Crystal & Space group & Case & Method & Remark & Result \\
\hline
Ge$_{4}$Pt$_{3}$RuSr$_{2}$ & #115 & Ni substitutional on Pt (NiPt) (4-fold site), 1/9 substitution & HSE06 & - & mean density of states in a window of roughly ±0.4 eV centred on E$_{F}$ 0.332 states/eV per atom \\
HfNi$_{2}$Si$_{8}$Ti & #1 & neutral Si-site vacancy (VSi) (site 7 of 8), periodic cell with 36 atoms & r2SCAN & - & mean density of states in a window of roughly ±0.4 eV centred on E$_{F}$ 0.388 states/eV per atom \\
AgPd$_{4}$Sr & #216 & neutral Pd-site vacancy (VPd), periodic cell with 24 atoms & PBEsol & - & mean density of states in a window of roughly ±0.4 eV centred on E$_{F}$ 0.649 states/eV per atom \\
SrCaPd4Sn2 & P-6m2 & - & WC & - & mean density of states in a window of roughly ±0.4 eV centred on E$_{F}$ 0.488 states/eV per atom \\
Mo$_{2}$S$_{4}$V & #2 & - & r2SCAN & - & mean density of states in a window of roughly ±0.4 eV centred on E$_{F}$ 0.366 states/eV per atom; largest local spin magnetic moment μ$_{spin}$ 2.024 μB \\
HfPd$_{4}$TiZr$_{6}$ & #107 & - & HSE06 & - & mean density of states in a window of roughly ±0.4 eV centred on E$_{F}$ 0.572 states/eV per atom; G$_{H}$ 53.90 GPa; Young's modulus (Voigt–Reuss–Hill average) 142.4 GPa; highest Γ-point phonon frequency of the simulation cell 248.5 cm-1; ν (Hill average) 0.321; longitudinal sound velocity v$_{l}$ (polycrystalline) 4.896 km s⁻¹ \\
Mo$_{2}$C (molybdenum hemicarbide) & #140 & - & mBEEF & - & mean density of states in a window of roughly ±0.4 eV centred on E$_{F}$ 0.575 states/eV per atom \\
AgGa$_{2}$Se$_{4}$ & #82 & Al substitutional on Ga (AlGa) (site 1 of 2), 1/10 substitution & LDA & - & mean density of states in a window of roughly ±0.4 eV centred on E$_{F}$ 0.627 states/eV per atom \\
AlCu$_{4}$Ge$_{3}$Sr$_{2}$ & #115 & neutral Ge-site vacancy (VGe) (4-fold site), periodic cell with 30 atoms & optB88-vdW & - & mean density of states in a window of roughly ±0.4 eV centred on E$_{F}$ 0.463 states/eV per atom \\
Mg$_{15}$Sb & #187 & - & MN15-L & - & mean density of states in a window of roughly ±0.4 eV centred on E$_{F}$ 0.365 states/eV per atom \\
Hf5Te4 & I4/m & Ca substituting for Hf (13-fold site), 1 in 15 & MVS & - & mean density of states in a window of roughly ±0.4 eV centred on E$_{F}$ 0.583 states/eV per atom \\
L12 TaRh3 & Pm-3m & Nb substituting for Rh, 1 in 24 & PBEsol & - & mean density of states in a window of roughly ±0.4 eV centred on E$_{F}$ 0.625 states/eV per atom \\
Fe$_{6}$Ga$_{6}$Hf & #71 & neutral Hf-on-Fe antisite defect (HfFe) (site 2 of 2), periodic cell with 26 atoms & HSE06 & - & mean density of states in a window of roughly ±0.4 eV centred on E$_{F}$ 0.307 states/eV per atom; spin polarization around the Fermi energy -12.08 %; total magnetic moment per cell 25.97 μB; largest local spin magnetic moment μ$_{spin}$ 2.943 μB \\
VWTaC3 & P3m1 & Ti substituting for V, 1 in 4 & PBEsol & - & mean density of states in a window of roughly ±0.4 eV centred on E$_{F}$ 0.432 states/eV per atom \\
Al$_{5}$Cu$_{4}$GaSc$_{2}$ & #65 & - & optB86b-vdW & - & mean density of states in a window of roughly ±0.4 eV centred on E$_{F}$ 0.312 states/eV per atom \\
Ga$_{3}$Mg$_{3}$Zr$_{2}$ & #47 & neutral Mg-site vacancy (VMg) (site 2 of 3), periodic cell with 32 atoms & PBEsol & - & mean density of states in a window of roughly ±0.4 eV centred on E$_{F}$ 0.376 states/eV per atom \\
ordered LaTe0.5Se0.25S0.25 & P2/m, #10 & - & BLYP & - & mean density of states in a window of roughly ±0.4 eV centred on E$_{F}$ 0.581 states/eV per atom \\
MnO$_{8}$SbSn$_{2}$ & #65 & Al substitutional on Sn (AlSn), 1/4 substitution & HSE06 & - & mean density of states in a window of roughly ±0.4 eV centred on E$_{F}$ 0.000 states/eV per atom; total magnetic moment per cell 7 μB; largest local spin magnetic moment μ$_{spin}$ 3.516 μB \\
Ge$_{2}$IrRhSr & #119 & neutral Ge-on-Rh antisite defect (GeRh), periodic cell with 25 atoms & r2SCAN & - & mean density of states in a window of roughly ±0.4 eV centred on E$_{F}$ 0.356 states/eV per atom \\
A15 CoV$_{3}$ & - & Zn substitutional on Co ($\mathrm{Zn_{Co}}$), 1/8 substitution & r2SCAN & - & mean density of states in a window of roughly ±0.4 eV centred on E$_{F}$ 1.021 states/eV per atom \\
Al$_{2}$Mo$_{5}$Ru & #115 & Zn substitutional on Al (ZnAl), 1/8 substitution & HSE06 & - & mean density of states in a window of roughly ±0.4 eV centred on E$_{F}$ 0.422 states/eV per atom \\
Pt2Si3 & P63/mmc & Bi substituting for Si (6-fold site), 2.38% Bi & mBEEF & - & mean density of states in a window of roughly ±0.4 eV centred on E$_{F}$ 0.283 states/eV per atom \\
chromium gallium carbide MAX phase & - & Li substitutional on Ga (LiGa), 1/8 substitution & PBEsol & - & mean density of states in a window of roughly ±0.4 eV centred on E$_{F}$ 0.825 states/eV per atom \\
Ca$_{2}$CuP$_{2}$Pd & #187 & neutral Ca-site vacancy (VCa), periodic cell with 24 atoms & AM05 & - & mean density of states in a window of roughly ±0.4 eV centred on E$_{F}$ 0.462 states/eV per atom \\
Ge$_{6}$Ni$_{6}$Zr & #162 & neutral Ge-site vacancy (VGe) (site 2 of 3), periodic cell with 39 atoms & r2SCAN & - & mean density of states in a window of roughly ±0.4 eV centred on E$_{F}$ 0.662 states/eV per atom \\
Pt$_{5}$Zn & #123 & Ga substitutional on Pt (GaPt) (site 2 of 3), 1/20 substitution & PBEsol & - & mean density of states in a window of roughly ±0.4 eV centred on E$_{F}$ 0.957 states/eV per atom \\
Au$_{2}$CrPd$_{9}$ & #123 & - & r2SCAN & not the ground state & mean density of states in a window of roughly ±0.4 eV centred on E$_{F}$ 1.109 states/eV per atom; spin polarization around the Fermi energy 19.04 %; largest local spin magnetic moment μ$_{spin}$ 3.231 μB \\
AlAsIn$_{3}$N$_{3}$ & #6 & - & MS1 & - & mean density of states in a window of roughly ±0.4 eV centred on E$_{F}$ 0.083 states/eV per atom \\
Zr2Ge & P31m & - & AM05 & - & mean density of states in a window of roughly ±0.4 eV centred on E$_{F}$ 0.790 states/eV per atom \\
ordered ScSe$_{0.2}$S$_{0.8}$ & #166 & Te substitutional on Se (TeSe), 1/4 substitution & r2SCAN+SOC & - & mean density of states in a window of roughly ±0.4 eV centred on E$_{F}$ 0.529 states/eV per atom \\
pyrite-type palladium diselenide & - & Pb substitutional on Pd (PbPd), 1/8 substitution & HSE06 & - & mean density of states in a window of roughly ±0.4 eV centred on E$_{F}$ 0.425 states/eV per atom \\
Ir2NiCu2Al5 & Amm2 & - & TM & - & mean density of states in a window of roughly ±0.4 eV centred on E$_{F}$ 0.290 states/eV per atom \\